First-principles data

DFT (r2SCAN) gives the Pt-Ga compound Pt3Ga (Fmmm) a cell parameter a of 5.651 Å, a b-axis length of 5.643 Å, a unit-cell edge length c of 7.561 Å, a density of 18.04 g cm⁻³, a mean nearest-neighbour distance of 2.749 Å and a mean nearest-neighbour (NN) distance of gallium for a coordination number of 12 of 2.774 Å.
DFT (LDA) predicts that the lead zinc sulfide Pb3ZnS4 (Amm2) (remark: doubtful: the gap is so narrow that the bands may be inverted) has an average electron effective mass of 0.15 m₀.
MS-B86bl predicts that the Mg-La-Cu compound MgLaCu2 (P63/mmc) has a DOS within ~0.2 eV of E_F of 0.734 states/eV per atom.
DFT (r2SCAN) gives BaLaNO (Cm) (remark: doubtful) a static dielectric constant of 73.
HSE06+D3(BJ) predicts that As2S2Se (R3m) (same cell size and shape as Sb2S2Se) has a calculated band gap of 0.6 eV. Experiment gives unstrained As2S2Se (amorphous) an optical gap of 2.1 eV.
GAM predicts that the strontium gallium silicide SrGaSi (P-6m2) has a DOS within ~0.4 eV of E_F of 0.386 states/eV per atom.
PET-OMat-S+D3(BJ) (machine-learned potential) predicts that Hg3ZnS2Te2 (Pmm2) (+1.2% biaxial strain in the (001) plane) has a strain energy of 0.961 meV per atom and a mean biaxial stress (tension positive) of 0.449 GPa.
r2SCANh+SOC gives Cu2Al2Se3Te (C2) a calculated band gap of 2.0 eV.